{"formula": "InCuRb2Cl6", "sg": "Fm-3m", "case": "share: 35", "xc": "HSE06 with 35% exact exchange", "HSE06 gap at a Fock exchange fraction of 35% [eV]": 1.93}